[HSE06] cubic GeTe (space group Fm-3m): theoretical band gap = 0.7 eV [experimental value: GeTe (amorphous): optical gap 0.5 eV (300 K, photon energy where absorption coefficient is 100 cm-1, optical absorption)]
[HISS] AlPd2 (space group I4/mmm), at the lattice parameters of AlAu2: density of states within about 0.2 eV of the Fermi level = 0.317 states/eV per atom, mean Fermi velocity = 9.645 10⁵ m/s
[SCAN] ordered ScTe0.5S0.5 (space group P63/mmc): theoretical band gap = 0.0 eV
[PBEsol] YCuSn (space group P63mc), at the lattice parameters of YAuSn (remark: without LO-TO splitting): top optical phonon = 176 cm⁻¹
[r2SCAN+rVV10] Hg8SeTe7 (space group P3m1): theoretical band gap = 0.0 eV
[PBEsol] ordered In0.25Al0.75P0.5Sb0.25As0.25 (space group Amm2): volume = 24 Å³ per atom
[OFR2] La6Te4SO (space group C2/m), at p = 8 GPa (remark: doubtful: the cell isn't fully relaxed): density of states within about 0.4 eV of the Fermi level = 0.516 states/eV per atom
[rev-vdW-DF2] CaThBr6 (space group C2/m) (remark: doubtful: it includes the strain energy of another functional's geometry): energy of formation = -2.1 eV per atom